Compound & Space group & Case & Method & Result & experimental value \\
\hline
CsSbP$_2$O$_8$ & P$\bar{3}$ & +1.6% uniaxial strain along [0001] & PBEsol & static dielectric constant 7.4 & - \\
α-silicon nitride & - & +0.5% biaxial strain in the (0001) plane & GFN1-xTB (tight binding) & electron effective mass 0.87 electron masses & Si3N4 (amorphous): electron mass 0.5 m_e (film, approximate value) \\